Computed values

When Au on Ba's site in rhombohedral BaTiO3 (R3m) is calculated with HSE06 (remark: a charge may not be stable; the carriers may be the host's own; a further charge may be stable), the upper limit of the stable charge-state range is 3 e. We ran HSE06 on Ce_{Y} in YAl₃N₄ (Cm) (an ordered alloy) (remark: not checked against measurements) and found that its upper limit of the stable charge-state range is 1 e and its lower end of the stable charge-state range is 0.00 e.